| compound | space group | system | method | remark | result |
|---|---|---|---|---|---|
| FeCoGa2 | P4/mmm | - | WC | - | net spin moment 0.08 μ_B/atom |
| O₉TeW₂ | #74 | Imma site ordering, fraction of unlike pairs = 67% | PBEsol | doubtful: it includes the strain energy of another functional's geometry | ΔE vs. Cmmm order -10.90 meV atom⁻¹ |